We ran rev-vdW-DF2//r²SCAN+rVV10 on the reaction CHO2* + H2O → HCOOH + OH* at a full inhibitor layer of HCOOH (bound by HCOOH + NH2* → CHO2* + NH3; 4.3 per nm²) on a-Si3N4 slab terminated by NH2 (4.3 nm⁻²) and NH (4.3 nm⁻²) (1.16 nm² periodic slab model) (remark: r2SCAN+rVV10 missed its lab check on layers' densities and losses; its edge-sharing tetrahedra may be unusually reactive; one patch of a glass that a learned potential made; the slab has a lower form) and found that its energy barrier with respect to the adsorbed state is 0.70 eV, its energy of the transition state with respect to the separated reactants is 0.25 eV, its adsorbed-product state energy with respect to the isolated reactants is -0.17 eV, its reaction energy from the separated reactants to the separated products is -0.13 eV and its energy of desorption of the volatile product is 0.03 eV.
When an adsorbed Ni adatom on a free-standing pentagonal PdSe2 sheet one layer thick is calculated with DFT-HSE06 (remark: such sites, shapes and spins missed their lab check), the Bader charge of the Ni atom in charge state 0 is 0.65 e, the total spin moment, charge state -1 is 1 μB, the Ni–Se bond length to the nearest neighbor (q = -1) is 2.23 Å and the Bader charge of the Ni atom in charge state -1 is 0.41 e.